Calculated properties

Crystal & Symmetry & Functional & Bulk modulus B [GPa] \\
\hline
Ni2Rh5 & I4/mmm & DFT-r2SCAN & 251 \\
tetragonal RhZrHf & #107 & DFT-r2SCAN & 148 \\
C16H13ClOS & Cc & r2SCAN+rVV10 & 12 \\
orthorhombic Cu$_2$BaSi$_2$ & #63 & DFT-r2SCAN & 59 \\
Hf4Al2CN & P-3m1 & DFT-r2SCAN & 154 \\
monoclinic MoNb$_3$Ti & #8 & DFT-r2SCAN & 176 \\
Ca2Pd3As2 & C2/m & DFT-r2SCAN & 82 \\
monoclinic aluminium tantalate (AlTaO$_4$) & #14 & DFT-r2SCAN & 235 \\
orthorhombic bismuth oxysulphide (Bi$_2$O$_2$S) & #58 & DFT-r2SCAN & 57 \\
tetragonal Al$_4$Au$_3$CuCa$_2$ & #115 & DFT-r2SCAN & 88 \\
orthorhombic IrCo$_2$Zr$_3$ & #65 & DFT-r2SCAN & 157 \\
tetragonal SnPd$_2$Sr$_5$ & #140 & DFT-r2SCAN & 32 \\
FeNi6Cu & P-6m2 & DFT-r2SCAN & 206 \\
orthorhombic Ag$_2$BaSiSe$_4$ & #23 & r2SCAN+rVV10 & 43 \\
SnTaNbO6 & P-31c & DFT-r2SCAN & 101 \\
LaRuSi3 & I4mm & DFT-r2SCAN & 120 \\